First-principles data

Crystal & Space group & Method & Splitting between the top valence band and the next same-spin band [eV] \\
\hline
Ba$_{3}$Fe$_{2}$ZrO$_{8}$ & P-3m1 & r²SCAN+U & 0.03 \\